* h-boron nitride (P63/mmc, #194), Al incorporated on the B sublattice next to a B-on-N antisite defect (AlB–BN), at the measured lattice, charge +3, spin 1/2, about Cs symmetry, nucleus: N with 3 B at 1.43 to 1.49 Å, 3.17 Å from the atom with the most spin, mean of 2 alike: r²SCAN on HSE06 geometries e²Qq/h (¹⁴N) 0.93 MHz, N↑ − N↓ in the atom's Voronoi cell 0.024 electrons
* sinoite (disilicon dinitride oxide), Al incorporated on the Si sublattice next to a N-on-O antisite defect (AlSi–NO), charge 0, spin 1, about C1 symmetry, nucleus: N with 3 Si at 1.70 to 1.73 Å, 2.71 Å from the atom with the most spin: r²SCAN on HSE06 geometries e²Qq/h (¹⁴N) -1.76 MHz, N↑ − N↓ in the atom's Voronoi cell 0.065 electrons